Ca$_2$AsI (R-3m), non-spin-polarized / r2SCAN / modulus of rigidity: 22 GPa / E-modulus: 53 GPa
NiPdSi (Pnma) / r2SCAN / modulus of rigidity: 65.1 GPa / E-modulus: 177 GPa
Mg$_2$Os$_4$IrSi$_3$ (R3m) / r2SCAN / modulus of rigidity: 121 GPa / E-modulus: 312 GPa
HfCrGe (I4/mmm), no spin / r2SCAN / modulus of rigidity: 81 GPa / E-modulus: 210 GPa
1T-LiTiSe2 (P-3m1) / r2SCAN / modulus of rigidity: 39 GPa / E-modulus: 95 GPa
CrB$_4$ (Pnnm) / PBE / modulus of rigidity: 263 GPa / E-modulus: 596 GPa
V2CP MAX phase (P63/mmc) / r2SCAN / modulus of rigidity: 164 GPa / E-modulus: 400 GPa
LuCo$_3$B$_2$ (P6/mmm), non-spin-polarized / r2SCAN / modulus of rigidity: 141 GPa / E-modulus: 352 GPa